EAM (force field) predicts that Ti₂Pt₃Cu₃ (R32) (remark: without LO-TO splitting) has a highest zone-center phonon of 280 cm⁻¹.